Computed values

HSE06 on r2SCAN geometries gives an In atom (with a share of the trapped electrons; neighbours O at 2.13, 2.18, 2.22 and 2.23 Å; nearest metal Ga at 2.63 Å; 2.56 Å from the defect) at interstitial H (charge -1; as a hydroxyl; nearest metals Zn at 2.3 Å, Ga at 2.3 Å, In at 2.6 Å, Ga at 2.7 Å and Ga at 3.2 Å) in amorphous InGaZnO4 (remark: such values missed their lab check, which had only other elements; a learned potential made the glass; it may ionize in a larger cell; metals trap two of the electrons, and in HSE06 such forms are almost never as stable as charge +1; includes a lasting rearrangement of the glass; the sign means little, as η is near 1) a ¹¹⁵In NQCC (C_Q) of 230 MHz and an electric-field-gradient (EFG) asymmetry η of 0.86. CCSD(T)//ωB97X-D3(BJ) gives the gas-phase ion-pair formation e⁻ + ScCl3 → ScCl2⁺ + Cl⁻ + e⁻ (remark: not checked against measurements) a thermochemical threshold E_th(0 K) of 8.85 eV. HSE06 on r2SCAN+rVV10 geometries gives tetragonal P42/nmc Hf0.5Zr0.5O2 with Ti substituting 18.8% of the cations (stress-free, one quasi-random Hf13Zr13Ti6O64 cell) (remark: not checked against measurements; the tetragonal cell is distorted, and is tetragonal only on average) a calculated energy band gap (counting any defect levels) of 4.75 eV. RPBE gives the molybdenum (110) surface a work function φ of 4.43 eV.